Simulation summary

In-site-doped InAs (F-43m) with 5.6×10²⁰ Be atoms per cm³ (3.12% of that sublattice), periodic array of neutral dopants, at the undoped r2SCAN+rVV10 lattice, no spin-orbit coupling; TASK on r2SCAN geometries (remark: not checked against measurements); rms hole–defect scattering matrix element of the dopant multiplied by supercell volume Ω, for q = 0.52 Å⁻¹ at 0.24 eV from the valence band maximum: 38 eV Å³
alpha-quartz SiO2, interstitial Si (Si_i), net spin 0 μB at charge +2 and 1 μB at charge +1, in a metastable form at charge +1; r2SCAN + one-dimensional multiphonon theory with HSE06 coupling (remark: one vibration describes it poorly; from an extrapolated curve; other routes probably dominate; depends on where the coupling is taken; such values missed their lab check badly, and real capture can be far faster); direct nonradiative multiphonon electron capture cross section at T = 300 K, initial charge state +2: 3.8e-15 cm²
aqueous [Al(C2O4)(OH)(H2O)3], octahedral, singlet, ligand bound by 2 carboxyl O; ligand, in any protonation state: oxalate; ωB97M-V/SMD//B3LYP-D4 with no outer waters; energy of the highest occupied molecular orbital: -10.035 eV; LUMO level (possibly a diffuse orbital): 0.524 eV; implicit solvation energy: -250.2 kJ mol⁻¹; total dipole moment: 18.89 D
tetragonal (P42/nmc) HfO2 with Ta on 12.5% of the cation sites and compensating vacancies on 3.12% of the cation sites, stress-free, one quasi-random Hf27Ta4O64 cell; HSE06 on r2SCAN+rVV10 geometries (remark: the same calculation in r2SCAN+rVV10 missed its lab check; the tetragonal cell is distorted, and is tetragonal only on average); energy difference from the polar Pca2_1 phase, E − E(Pca2_1): 39.1 meV per formula unit
a-Ga2O3 containing one V_O, 180-atom sample no. 5, Fermi level at the conduction band minimum, against ½O2; HSE06 (relaxed in HSE06) (remark: a learned potential made the glass; not checked against measurements; corrected for the glass's own relaxation); formation energy E^f[X^q] of the lowest-energy site, q = +2: 3.19 eV; formation energy E^f[X^q] of the lowest-energy site, q = 0: 2.74 eV
the reaction SiF3N(CH3)2* → N(CH3)2* + SiF3* on Si-terminated NbSi2(10-12); rev-vdW-DF2 (remark: this method missed its lab check; DFT didn't follow the whole path); forward barrier E_a,fwd, referenced to the adsorbed reactant: 0.56 eV; energy of the activated complex relative to the reactant in the gas phase: -0.01 eV
gas-phase dissociation StBu → tBu + S, parent molecule: tert-butanethiyl radical; CCSD(T)//ωB97X-D3(BJ) (remark: not checked against measurements); bond dissociation energy at 0 K: 2.94 eV
the gas-phase dissociative ionization e⁻ + SnBrI → SnBr⁺ + I + 2 e⁻; CCSD(T)//ωB97X-D3(BJ) (remark: not checked against measurements); thermochemical reaction threshold ΔE(0 K): 9.71 eV
bare Co(0001), C atom (in C6H6N; bonded to N and 2 C, and to Co of the surface) of the adsorbed product of the step aniline → NHPh* + H* (aniline dissociates at a bond to H), coverage 1.19 per nm²; RPBE ΔSCF on r2SCAN+rVV10 geometries (remark: not checked against measurements; the product may have lower forms); core-level C 1s binding-energy shift (relative to C bonded to N and 2 C in gaseous aniline, after adding the adsorbate-free surface's work function): -1.13 eV
adsorbate-free Ir (111) facet, C atom (in C6H18N3Sn; bonded to 3 H and N; one of 6 alike) of reacted Sn(NMe2)4 (split into C6H18N3Sn (on Ir) and C2H6N (on Ir)), coverage 0.98 per nm²; r2SCAN+rVV10 (remark: other products may be lower); minimum bond distance r_min(C–H): 1.09 Å; max. C-H bond distance: 1.10 Å; bonded C–N distance: 1.47 Å; vertical distance above the highest heavy atom of the adsorbate-free surface: 2.9 Å
WHF5 + H → WF5 + H2 reaction with all species adsorbed on W(110); r2SCAN+rVV10//rev-vdW-DF2 (remark: the same calculation in rev-vdW-DF2 missed its lab check; only an estimate, as no saddle converged); transition-state energy relative to the separately adsorbed reactants: 0.78 eV
the gas-phase reaction HfCpCl3 + Si(NH2)3 → HfCpCl2 + SiCl(NH2)3, second reactant: a molecular model of a K centre, which is a threefold Si with an unpaired electron; surface modeled: silicon nitride; PW6B95-D3(BJ)//ωB97X-D3(BJ) (remark: not checked against measurements; strong spin-orbit coupling is left out); enthalpy change from reactants to products at 298 K: -7.8 kJ mol⁻¹
monoclinic (P21/c) Hf0.5Zr0.5O2 with Be on 3.12% of the cation sites and compensating vacancies on 1.56% of the O sites, stress-free, one quasi-random Zr16Hf15BeO63 cell; HSE06 on r2SCAN+rVV10 geometries (remark: not checked against measurements); calculated band-gap energy (counting any defect levels): 5.26 eV
unsupported 6-cation-layer (101) slab cleaved from ferroelectric o-Hf0.5Zr0.5O2 (Pca21), polar axis c, Hf and Zr in alternate planes, bare; r2SCAN+rVV10 (remark: this method missed its lab check); Δd_1,2/d_bulk (cation layers counted from the positive-polarization face): -5.3 %; Δd_2,3/d_bulk (cation layers counted from the positive-polarization face): 4.9 %; Δd_3,4/d_bulk (cation layers counted from the positive-polarization face): 9.1 %; Δd_4,5/d_bulk (cation layers counted from the positive-polarization face): 5.7 %; Δd_5,6/d_bulk (cation layers counted from the positive-polarization face): -10.7 %
Hf5Rh2In4 in Pbam, r2SCAN structure, axes c < a < b; PBEsol + Boltzmann transport with a constant mean free path (remark: the same calculation in r2SCAN missed its lab check; the mean Hall coefficient's sign depends on the scattering that is assumed; may not be converged; so anisotropic that a polycrystal's value can lie far from the mean); normal Hall coefficient at 295 K (low field along a, negative for n-type conduction): -7.04 ×10⁻¹⁰ m³/C; ordinary Hall coefficient for B ∥ b and ω_cτ ≪ 1 at 295 K (R_H < 0 for electrons): -5.41 ×10⁻¹⁰ m³/C; low-field ordinary Hall coefficient R_H at 295 K for B ∥ c: -19.7 ×10⁻¹⁰ m³/C; orientationally averaged weak-field ordinary Hall coefficient at 295 K: -10.7 ×10⁻¹⁰ m³/C
a-InGaZnO4 model prepared by cooling at 3 K/ps, O atom (bonded to 1 In, 1 Ga and 1 Zn; 3.81 Å from the defect) at an O vacancy holding one H (charge -1; as H on metal; the missing O was bonded to 2 In and 1 Zn; nearest metals In at 1.8 Å, In at 1.8 Å, Zn at 2.0 Å, Ga at 3.0 Å and Ga at 3.4 Å); r²SCAN (remark: such values missed their lab check; a learned potential made the glass; metals trap two of the electrons, and in HSE06 such forms are almost never as stable as charge +1); ¹⁷O quadrupolar coupling constant C_Q: 3.73 MHz; η (EFG): 0.26